Calculated properties

compound, symmetry, case, method, remark, result
Au7In6Sb2, "P-3m1, #164", "neutral O interstitial defect, simulation box of 45 atoms", PBEsol, -, mean density of states in a window of roughly ±0.4 eV centred on EF 0.349 states/eV per atom
MnPd5, "C2/m, #12", -, r²SCAN+rVV10, not the ground state, mean density of states in a window of roughly ±0.4 eV centred on EF 0.984 states/eV per atom; spin polarization near the Fermi level -5.48 %; maximum spin magnetic moment on a single atom 4.299 μB
WB, "C2/c, #15", -, GAM, -, mean density of states in a window of roughly ±0.4 eV centred on EF 0.381 states/eV per atom
RuCu3Zn4, "P4/mmm, #123", "Ag substituting for Zn, sublattice concentration 1/16", r2SCAN, -, mean density of states in a window of roughly ±0.4 eV centred on EF 0.337 states/eV per atom
Ag9Cu9Al16In2, "Cm, #8", two solute atoms near each other, r2SCAN, -, mean density of states in a window of roughly ±0.4 eV centred on EF 0.283 states/eV per atom; defect–defect interaction energy (negative if attractive) -0.199 eV
Ba3Ag8Ga3, "P-1, #2", "neutral Ag vacancy defect (next to 4 Ag, 5 Ba and 1 Ga), simulation box of 28 atoms", HSE06, -, mean density of states in a window of roughly ±0.4 eV centred on EF 0.419 states/eV per atom
ordered In0.5Ga0.5Sb, "C222, #21", "Si substituting for In, sublattice concentration 1/8", PBEsol, -, mean density of states in a window of roughly ±0.4 eV centred on EF 0.419 states/eV per atom
Ag7Cu, "P-1, #2", "neutral Cu on the Ag site (site 1 of 4), simulation box of 24 atoms", HSE06, "doubtful: the k-mesh, or the interpolation on it, may be too coarse", mean density of states in a window of roughly ±0.4 eV centred on EF 0.209 states/eV per atom